Simulation summary

Task: estimate the DFT-r2SCAN result for the (11-1) surface of monoclinic Cu2GeS3 in Cc (ending in 2 S over 2 Cu, from the bulk band edges).
Answer: electron affinity 4.6 eV